- Sr2N2Cl [C2/c]: r2SCAN shifted to the HSE06 gap refractive index for 589 nm light polarised parallel to the b-axis 2.02, refractive index at 5° from [001] at a wavelength of 589 nm 1.76, index of refraction at 589 nm approximately perpendicular to the bc-plane 2.18
- WFeP2 [P63/mmc]: DFT-r2SCAN Young modulus 333 GPa, Poisson ratio 0.21, density 9.32 g/cm^3, inverse volume compressibility 193 GPa, universal elastic anisotropy (A_U) 0.26, K/μ 1.42